We ran GLLB-SC on SnGeSi2O8 in P1 (-3% biaxial strain in the (001) plane) and found that its calculated smallest direct gap is 6.170 eV.
Measurements on Si (diamond, Fd-3m) at ambient pressure find a smallest direct gap of 3.35 eV (0 K, at zone centre). When Si (silicon) in I-43m, no. 217 (P = 1 GPa) is calculated with PBE0@PBE, the calculated smallest direct gap is 2.645 eV.